ScZnAsS (R3m) by HSE06+D3 => net spin moment 0.00 Bohr magnetons per atom
Rb4NaCuO3 (Immm) by r2SCAN+rVV10 => net spin moment 0.00 Bohr magnetons per atom
CsBa<sub>2</sub>La<sub>11</sub>Cu<sub>20</sub>Au<sub>4</sub> (R-3m) by GGA-PBEsol => net spin moment 0.00 Bohr magnetons per atom
NaLiNdCuOSeS (Pmmn) by r2SCAN+rVV10 (remark: 4f moments left out) => net spin moment 0.00 Bohr magnetons per atom
VSiAs (P4/nmm) by r²SCAN => net spin moment 0.00 Bohr magnetons per atom
In<sub>8</sub>Ga<sub>3</sub>N<sub>11</sub> (P2<sub>1</sub>) by r²SCAN => net spin moment 0.00 Bohr magnetons per atom
HgInS<sub>2</sub> (R-3m) by r²SCAN => net spin moment 0.00 Bohr magnetons per atom
Hf<sub>4</sub>Sn<sub>2</sub>N<sub>3</sub> (R-3m) by r²SCAN => net spin moment 0.00 Bohr magnetons per atom
RbLiHfO<sub>3</sub> (C2/c) by r²SCAN => net spin moment 0.00 Bohr magnetons per atom
CoNi<sub>8</sub>Ga<sub>3</sub> (C2/m) by r²SCAN => net spin moment 0.33 Bohr magnetons per atom
SrPt3Al2 (P6/mmm) by r²SCAN => net spin moment 0.00 Bohr magnetons per atom
Np4Tc7Ge6 (Im-3m) by r²SCAN => net spin moment 0.48 Bohr magnetons per atom
Zr<sub>3</sub>C<sub>2</sub>As<sub>2</sub> (R-3m) by r²SCAN => net spin moment 0.00 Bohr magnetons per atom
ScTiN<sub>2</sub> (P6<sub>3</sub>/mmc) by r²SCAN => net spin moment 0.00 Bohr magnetons per atom
InCl (Ibam) by r2SCAN+rVV10 => net spin moment 0.00 Bohr magnetons per atom
MnTiN2 (P4/nmm) by r²SCAN => net spin moment 0.00 Bohr magnetons per atom
MnFe<sub>2</sub>B<sub>3</sub> (Pmma) by r²SCAN => net spin moment 0.00 Bohr magnetons per atom
Ba<sub>4</sub>Ti<sub>2</sub>O<sub>7</sub>(O<sub>2</sub>) (P4/nmm) by r2SCAN+rVV10 => net spin moment 0.00 Bohr magnetons per atom
Tc<sub>3</sub>Si (P4<sub>2</sub>/n) by r²SCAN => net spin moment 0.00 Bohr magnetons per atom
LuV<sub>31</sub>C<sub>31</sub>H (C2/m) by r²SCAN => net spin moment 0.00 Bohr magnetons per atom
NiPt<sub>3</sub>Al<sub>6</sub> (P3m1) by r²SCAN => net spin moment 0.00 Bohr magnetons per atom
SmPd2Pb intermetallic (P6_3/mmc) by r²SCAN (remark: 4f moments left out) => net spin moment 0.00 Bohr magnetons per atom
PtMoO4 (I-4) by r2SCAN+U => net spin moment 0.00 Bohr magnetons per atom
Mg<sub>12</sub>Zn<sub>3</sub>TcTe<sub>16</sub> (I-43m) by r²SCAN (remark: the magnetic order is undecided) => net spin moment 0.16 Bohr magnetons per atom
DyVO<sub>4</sub> (I4<sub>1</sub>/amd) by r²SCAN (remark: 4f moments left out) => net spin moment 0.00 Bohr magnetons per atom
NaInTe (Pnma) by r²SCAN => net spin moment 0.00 Bohr magnetons per atom
Mn4Sb2O9 (P3c1) by r2SCAN+U => net spin moment 0.00 Bohr magnetons per atom
Ta<sub>4</sub>PtC<sub>4</sub> (I4/m) by GGA-PBEsol => net spin moment 0.00 Bohr magnetons per atom
HfMo2O8 (P-31c) by r2SCAN+rVV10 => net spin moment 0.00 Bohr magnetons per atom
MgSi<sub>2</sub>B<sub>12</sub> (Pnma) by r²SCAN => net spin moment 0.00 Bohr magnetons per atom
In<sub>4</sub>SbTe<sub>3</sub> (I4/mmm) by r2SCAN+rVV10 => net spin moment 0.00 Bohr magnetons per atom
Sr<sub>2</sub>Bi<sub>3</sub>FeO<sub>12</sub> (P-31m) by HSE => net spin moment 0.00 Bohr magnetons per atom